Simulation summary

Q: What does optB88-vdW//rev-vdW-DF2 give for the reaction Rh(acac)(CO)2* + H* → Rh(CO)2* + Hacac* on Rh(100) (Hacac: acetylacetone (enol), acac: acetylacetonate) (remark: this method puts whole depositions too far uphill)?
A: The reaction energy relative to isolated adsorbed species, without coadsorbate interactions is 0.13 eV.

Q: What does DD-r2SCAN give for Sc on Hf's site next to interstitial Cu in monoclinic HfO2 [P21/c] (in its lowest form at each charge) (remark: not checked against measurements)?
A: The relaxation volume in charge state +2 with the Fermi level at the valence band maximum is 5.5 Å³, the relaxation volume of the defect with charge +2, electron chemical potential at the CBM is 8.0 Å³, the linear strain dependence of the formation energy under in-plane biaxial tension on (001), defect charge +2, Fermi level pinned at the valence band edge is -113 meV/% and the first derivative of the defect formation energy with respect to tensile strain, [100] uniaxial stress, q = +2, Fermi level pinned at the top of the valence band is -45 meV/%.

Task: estimate the r2SCAN on HSE06 geometries result for B on Si's site next to Si on N's site in beta-Si3N4 [P63/m] (charge +1, spin 1/2, on the N site with 3 Si at a mean 1.73 Å, about C1 symmetry, nucleus: N with 1 B at 1.55 Å and 2 Si at 1.74 to 1.75 Å, 2.54 Å from the atom with the most spin) (remark: in a test radical the isotropic part was over 25% off the all-electron value).
Answer: isotropic part of the nitrogen-14 hyperfine tensor 25.6 MHz and dipolar hyperfine coupling T of ¹⁴N (A∥ = A$_{iso}$ + 2T) 6.42 MHz

Task: estimate the optB88-vdW//rev-vdW-DF2 result for CF$_3$CCHC(CF$_2$)O adsorbed on Al/Cu-terminated θ-CuAl$_2$(101) (remark: the same calculation in rev-vdW-DF2 missed its lab check).
Answer: formation energy relative to H$_2$O(g), CH$_4$(g), HF(g) and H$_2$(g) 7.62 eV

Q: What does HSE06 ΔSCF give for a C atom (bonded to 4 Si at 1.85 to 1.91 Å; 3.1 Å from the defect's centre; 6.8 Å into the 4H-SiC from the other interface) at Si on C's site (charge +1; spin moment 1 μB; 6.9 Å into the 4H-SiC from the interface) in a stack of SiO$_2$-covered 4H-SiC(11-20) (remark: atoms' shifts narrowly missed their lab check; one small model of the interface; the mean of any spin-split line)?
A: The C 1s binding energy shift with respect to the same atom without the defect is 0.55 eV.

Q: What does HSE06 on r2SCAN geometries give for an O atom (bonded to 2 In and 1 Ga; 3.97 Å from the defect) at an O vacancy (charge +2; the missing O was bonded to 2 In and 1 Ga; nearest metals In at 2.1 Å, Ga at 2.2 Å, In at 2.5 Å, In at 2.9 Å and In at 3.1 Å) in amorphous indium gallium oxide with an atomic In:Ga ratio of 1:2 (remark: such values missed their lab check; a learned potential made the glass; includes a lasting rearrangement of the glass)?
A: The ¹⁷O NMR quadrupolar coupling parameter C_Q is 3.91 MHz.

Task: estimate the TASK result for a Zn vacancy near the interface of amorphous Al2O3 on ZnO(11-20) (2.3 Å into the ZnO from interface 1) (remark: one site in one model; the same calculation in HSE06 missed its lab check).
Answer: thermodynamic charge transition level ε(+1/-1) referenced to the ZnO valence band maximum 0.15 eV and thermodynamic charge transition level ε(-1/-2) referenced to the ZnO valence band maximum 0.45 eV

Task: estimate the r²SCAN result for a vanadium-on-gold substitution in cubic gold dialuminide [No. 225] (remark: not checked against measurements).
Answer: dissolution energy of V with elemental bulk V and Au as reference states 3.30 eV